* amorphous phase of In-Ga-Zn-O with 3:2:1 cation stoichiometry, O atom (neighbours Ga at 2.02 Å (which has 5 O), In at 2.09 Å (5 O), In at 2.12 Å (4 O), In at 2.35 Å (6 O)), quenched, defect-free, sample ID 5: r²SCAN (remark: not checked against measurements; a learned potential made the glass) initial-state O 1s binding-energy shift (relative to its element's mean in the defect-free film) -0.08 eV
* a-GaZnO (Ga:Zn = 1:1), O atom (bonded to 1 Ga and 2 Zn; 3.13 Å from the defect) at an O vacancy (charge 0; the missing O was bonded to 2 Ga and 1 Zn; nearest metals Ga at 1.6 Å, Zn at 1.7 Å, Ga at 2.8 Å, Zn at 3.0 Å and Ga at 3.2 Å): r²SCAN (remark: not checked against measurements; a learned potential made the glass; with the core hole its sign may differ) initial-state O 1s binding-energy shift (relative to its element's mean in the defect-free film) -0.77 eV, initial-state O 1s binding-energy shift (relative to the same atom without the defect) -0.03 eV
* a-InGaO (In:Ga = 1:5), O atom (bonded to 1 In and 2 Ga; 3.45 Å from the defect) at an O vacancy holding one H (charge +1; as H on metal; the missing O was bonded to 1 In and 2 Ga; nearest metals Ga at 1.7 Å, In at 2.1 Å, Ga at 2.3 Å, Ga at 3.2 Å and Ga at 3.4 Å): r²SCAN (remark: not checked against measurements; a learned potential made the glass; without the cell's charged background, about 0.2 eV higher per unit of positive charge; with the core hole its sign may differ) initial-state O 1s binding-energy shift (relative to its element's mean in the defect-free film) 0.17 eV, initial-state O 1s binding-energy shift (relative to the same atom without the defect) 0.04 eV
* a-InGaO (In:Ga = 2:1), O atom (bonded to 3 In and 1 Ga; 3.54 Å from the defect) at interstitial H (charge -1; as a hydroxyl; nearest metals Ga at 2.4 Å, In at 2.5 Å, In at 2.6 Å, In at 2.6 Å and In at 2.9 Å): r²SCAN (remark: not checked against measurements; a learned potential made the glass; it may ionize in a larger cell; metals trap two of the electrons, and in HSE06 such forms are almost never as stable as charge +1; without the cell's charged background, about 0.2 eV higher per unit of positive charge; with the core hole its sign may differ) initial-state O 1s binding-energy shift (relative to its element's mean in the defect-free film) 0.05 eV, initial-state O 1s binding-energy shift (relative to the same atom without the defect) 0.02 eV
* amorphous In-Ga oxide (In:Ga = 1:2), O atom (bonded to 2 In and 2 Ga; to 1 In and 2 Ga without the defect; 3.36 Å from the defect) at interstitial H (charge +1; as a hydroxyl; nearest metals Ga at 2.5 Å, In at 2.6 Å, Ga at 2.7 Å, Ga at 2.8 Å and In at 3.2 Å): r²SCAN (remark: not checked against measurements; a learned potential made the glass; without the cell's charged background, about 0.2 eV higher per unit of positive charge; with the core hole its sign may differ) initial-state O 1s binding-energy shift (relative to its element's mean in the defect-free film) 0.38 eV, initial-state O 1s binding-energy shift (relative to the same atom without the defect) 0.17 eV
* amorphous phase of In-Ga-Zn-O with 2:3:1 cation stoichiometry, O atom (bonded to 3 In and 1 Zn; 2.61 Å from the defect) at an O vacancy holding one H (charge +1; as H on metal; the missing O was bonded to 3 In and 1 Ga; nearest metals In at 2.3 Å, In at 2.4 Å, Ga at 2.4 Å, In at 2.5 Å and Ga at 2.8 Å): r²SCAN (remark: not checked against measurements; a learned potential made the glass; without the cell's charged background, about 0.2 eV higher per unit of positive charge; with the core hole its sign may differ) initial-state O 1s binding-energy shift (relative to its element's mean in the defect-free film) 0.45 eV, initial-state O 1s binding-energy shift (relative to the same atom without the defect) 0.23 eV
* amorphous phase of In-Ga-Zn-O with 1:4:1 cation stoichiometry, O atom (bonded to 3 Ga; 2.73 Å from the defect) at interstitial H (charge -1; as a hydroxyl; nearest metals Ga at 2.4 Å, Ga at 2.4 Å, Ga at 2.5 Å, In at 2.6 Å and Ga at 2.8 Å): r²SCAN (remark: not checked against measurements; a learned potential made the glass; metals trap two of the electrons, and in HSE06 such forms are almost never as stable as charge +1; includes a lasting rearrangement of the glass; without the cell's charged background, about 0.2 eV higher per unit of positive charge; with the core hole its sign may differ) initial-state O 1s binding-energy shift (relative to its element's mean in the defect-free film) 0.26 eV, initial-state O 1s binding-energy shift (relative to the same atom without the defect) -0.04 eV
* amorphous Ga-Zn oxide (Ga:Zn = 1:5), O atom (bonded to 1 Ga and 2 Zn; 3.40 Å from the defect) at an O vacancy (charge 0; the missing O was bonded to 2 Ga and 1 Zn; nearest metals Ga at 1.3 Å, Ga at 1.5 Å, Zn at 2.6 Å, Zn at 3.1 Å and Zn at 3.1 Å): r²SCAN (remark: not checked against measurements; a learned potential made the glass; with the core hole its sign may differ) initial-state O 1s binding-energy shift (relative to its element's mean in the defect-free film) -0.24 eV, initial-state O 1s binding-energy shift (relative to the same atom without the defect) -0.04 eV
* amorphous InGaZnO4 with a low mass density of 5.53 g cm⁻³, O atom (bonded to 2 In and 1 Zn; 2.38 Å from the defect) at an O vacancy holding one H (charge -1; as H on metal; the missing O was bonded to 3 In and 1 Zn; nearest metals Zn at 2.1 Å, In at 2.3 Å, In at 2.5 Å, In at 2.5 Å and In at 2.8 Å): r²SCAN (remark: not checked against measurements; a learned potential made the glass; it may ionize in a larger cell; metals trap two of the electrons, and in HSE06 such forms are almost never as stable as charge +1; without the cell's charged background, about 0.2 eV higher per unit of positive charge; with the core hole its sign may differ) initial-state O 1s binding-energy shift (relative to its element's mean in the defect-free film) -0.48 eV, initial-state O 1s binding-energy shift (relative to the same atom without the defect) -0.27 eV